amorphous SiO2 with 4.1 OH per nm², reaction C6H15Si* + H2O → C6H16OSi + H* at a full inhibitor layer of butyl(dimethylamino)dimethylsilane (bound by SiMe2(nBu)(NMe2) + H* → SiC6H15* + C2H7N; 2.1 per nm²), 1.45 nm² cell | r2SCAN+rVV10 (remark: this method missed its lab check on layers' densities and losses; one patch of a glass that a learned potential made; the slab has a lower form) | adsorbed-product state energy with respect to the isolated reactants -0.25 eV | reaction energy including product desorption, relative to the separated reactants 0.84 eV | energy cost of desorbing the volatile by-product 1.09 eV